Calculated properties

When Ga migration by the vacancy mechanism in Ta2C in P-3m1 (on Ta's site, paired with a vacancy of Ta) is calculated with PBEsol on r2SCAN geometries (remark: not checked against measurements), the solute–vacancy binding enthalpy at 0 K (positive when the pair is bound) is 0.76 eV. When Zn migration by the vacancy mechanism in Ni2Al3 in P-3m1 (on Al's site, paired with a vacancy of Al) is calculated with PBEsol on r2SCAN geometries (remark: not checked against measurements), the solute–vacancy binding enthalpy at 0 K (positive when the pair is bound) is 0.00 eV. We ran RPBE on r2SCAN geometries on Ir diffusion via vacancies in tantalum nitride (TaN) in P-6m2, #187 (substitutional on the Ta site, paired with V_Ta) (remark: not checked against measurements; may not be converged with the cell's size) and found that its solute–vacancy binding enthalpy at 0 K (positive when the pair is bound) is 1.83 eV. When Zr diffusion via vacancies in ditantalum nitride (Ta2N) in P-31m, #162 (substitutional on the Ta site, paired with V_Ta) is calculated with r2SCAN (remark: not checked against measurements), the solute–vacancy binding enthalpy at 0 K (positive when the pair is bound) is 0.04 eV.